DFT results

Q: What does r2SCAN+rVV10 give for Sn$_4$InSc$_7$Se$_{16}$ (R3m, rhombohedral)?
A: The V/N is 25.3 A^3/atom.

Q: What does r2SCAN+U give for SrCu10O6 (P21/c)?
A: The V/N is 14.1 A^3/atom.

Task: estimate the HSE06+D3 result for Bi$_4$As$_2$S$_3$ (P$\bar{3}$m1, trigonal).
Answer: V/N 25.0 A^3/atom

Q: What does r2SCAN give for Ba2BiAlTe3Se2 (Pnma)?
A: The V/N is 34.9 A^3/atom.

Q: What does r2SCAN+rVV10 give for AuSbTe (P2$_1$3, cubic)?
A: The V/N is 26.5 A^3/atom.

Q: What does r2SCAN give for CoAlB$_2$O$_6$ (P2/c, monoclinic)?
A: The V/N is 7.9 A^3/atom.

Task: estimate the r2SCAN result for ScMgNaTeSe$_2$ (Imm2, orthorhombic).
Answer: V/N 23.7 A^3/atom

Q: What does r2SCAN give for Au$_3$GdO$_6$ (P$\bar{3}$m1, trigonal)?
A: The V/N is 14.4 A^3/atom.